Computed values

## ScZrRuGa [P4mm, tetragonal], O_i⁰, 32-atom cell, from the pure elements
HSE06 results
remark: doubtful: it includes the strain energy of another functional's geometry
ΔEf: -3.0 eV

## Zn2HfO4 [Imma, orthorhombic], V_Hf⁰, 28-atom cell, from the pure elements
LDA results
remark: doubtful: it includes the strain energy of another functional's geometry
ΔEf: 15.8 eV

## Pt2NiAgCu8 [P2/m, monoclinic], Cu_Pt⁰, 24-atom cell, from the pure elements
PET-OMat-S (machine-learned potential) results
ΔEf: 0.4 eV

## ordered YSc1.5Al0.5N3 [Pm, monoclinic], V_N⁰ (site 3 of 6), 24-atom cell, from the pure elements
mBEEF results
remark: doubtful: it includes the strain energy of another functional's geometry
ΔEf: 3.8 eV

## TiFe4In [F-43m, cubic], Ti_In⁰, 24-atom cell, from the pure elements
LDA results
remark: doubtful: it includes the strain energy of another functional's geometry
ΔEf: -0.5 eV

## Na2ScSbTe4 [P2/m, monoclinic], Te_Sb⁰, 32-atom cell, from the pure elements
PBEsol results
remark: doubtful
ΔEf: 1.2 eV

## Si5C3 [P3m1, trigonal], C_i⁰, 32-atom cell, Si-rich
rMS-RPBEl results
remark: doubtful: it includes the strain energy of another functional's geometry
ΔEf: 1.7 eV

## CrPtPd6 [P4/mmm, tetragonal], Pt_Pd⁰ (site 1 of 2), 32-atom cell, from the pure elements
PBEsol results
ΔEf: -0.2 eV

## ScHCl [R-3m], neutral Cl vacancy, 24-atom cell, from the pure elements
r²SCAN+D3(BJ) results
ΔEf: 4.7 eV

## Ba6PtAu2Zn [R3, rhombohedral], V_Ba⁰ (site 1 of 2), 30-atom cell, from the pure elements
vdW-DF2 results
remark: doubtful: it includes the strain energy of another functional's geometry
ΔEf: 1.3 eV

## L21 ZrAu2In, O_i⁰, 32-atom cell, from the pure elements
MACE-MPA-0 (machine-learned potential) results
ΔEf: -1.5 eV

## ordered Mg0.5Cd0.5S0.5Se0.5 [Cm, monoclinic], V_Se⁰ (next to 3 Cd and 1 Mg), 36-atom cell, from the pure elements
PBEsol results
ΔEf: 2.7 eV

## Mg3Cd2HgS6 [Cm, monoclinic], V_S⁰ (site 2 of 6), 36-atom cell, from the pure elements
r²SCAN+rVV10 results
ΔEf: 2.5 eV

## SbP5 [Cm], neutral P vacancy (site 2 of 5), 60-atom cell, Sb-rich
SevenNet-0 (machine-learned potential) results
remark: doubtful: it includes the strain energy of another functional's geometry
ΔEf: 0.9 eV

## Nb4VC2N3 [P3m1, trigonal], Vac_N⁰ (site 3 of 3), 40-atom cell, from the pure elements
GAM results
remark: doubtful: it includes the strain energy of another functional's geometry
ΔEf: 2.2 eV

## TaRhCuGa [F-43m, cubic], V_Cu⁰, 32-atom cell, from the pure elements
r²SCAN+D3(BJ)-ATM results
ΔEf: 0.0 eV

## HfInSe2 [R3m, rhombohedral], V_Hf⁰, 28-atom cell, from the pure elements
AM05 results
remark: doubtful: it includes the strain energy of another functional's geometry
ΔEf: 2.8 eV

## Pb4SnS4Se [C2/m, monoclinic], H_i⁰, 30-atom cell, from the pure elements
WC results
remark: doubtful: it includes the strain energy of another functional's geometry
ΔEf: 1.1 eV

## Li3MgAl4 [P-4m2], neutral Mg-on-Al antisite (next to 4 Al and 8 Li), 32-atom cell, from the pure elements
PBEsol results
remark: doubtful: it relaxed to a cell whose proportions differ from the given one's by over 8%
ΔEf: 0.2 eV

## Mg3Ru3Ga2B [P-62m, hexagonal], B_Ru⁰, 27-atom cell, from the pure elements
HSE06 results
remark: doubtful: it includes the strain energy of another functional's geometry
ΔEf: 1.5 eV

## ZrNb4VN6 [R3, rhombohedral], Nb_Zr⁰, 48-atom cell, from the pure elements
r²SCAN+SOC results
remark: doubtful: it includes the strain energy of another functional's geometry
ΔEf: 1.0 eV

## NiIn2Te4 [I-4, tetragonal], Ni_In⁰ (site 1 of 2), 35-atom cell, from the pure elements
r²SCAN results
ΔEf: 1.0 eV

## CaPd2GeSi [P4/nmm, tetragonal], V_Pd⁰ (5-fold site), 30-atom cell, from the pure elements
PET-OMat-S (machine-learned potential) results
ΔEf: 1.6 eV

## Li3BaNb4O12 [Im-3, cubic], O_i⁰, 40-atom cell, from the pure elements
HSE06 results
remark: doubtful: it includes the strain energy of another functional's geometry
ΔEf: -1.5 eV